Compound  Symmetry  System  Method  Remark  Result
Cs₅CuAs₂ (cesium copper arsenide)  R3̄m, No. 166  -  GAM  -  average volume per atom 44.5 Å³ per atom
Yb2PdPtSb2  P-4m2  -  r2SCAN meta-GGA  -  modulus of rigidity (Hill average) 37.03 GPa; E_Hill 97.51 GPa; elastic constant C11 137.7 GPa; elastic constant C12 65.90 GPa; elastic constant C13 62.42 GPa; elastic constant C33 140.5 GPa
Cu4 Fe1 S7 Si2  C2, No. 5  -  r2SCAN meta-GGA  not the ground state  average volume per atom 17.6 Å³ per atom
FeB₂ (iron boride)  P6/mmm, No. 191  -  DFT (PBEsol)  -  net spin moment 0.21 μ_B/atom
Hf-Rh-Cu compound Hf₄RhCu  Cmmm, No. 65  -  r2SCAN meta-GGA  -  density of states within about 0.2 eV of the Fermi energy 0.532 states/eV per atom
AlSe₂ (aluminum selenide)  P6₃/mmc, No. 194  -  r2SCAN+rVV10  doubtful  density of states within about 0.2 eV of the Fermi energy 0.327 states/eV per atom
In2AlPAs2  P3m1  at 3 GPa  PET-OMat-S+D3(BJ) (machine-learned potential)  -  average volume per atom 24.5 Å³ per atom
As1 Ca2 Cd1 Sb1  Cmc2₁, No. 36  -  PET-OMat-S (machine-learned potential)  -  modulus of rigidity (Hill average) 20.87 GPa; E_Hill 52.61 GPa; ν_VRH 0.261; polycrystalline longitudinal sound velocity 3.760 km s⁻¹; transverse sound velocity v_t of the polycrystalline aggregate 2.140 km s⁻¹; Debye characteristic temperature from elastic data 232.2 K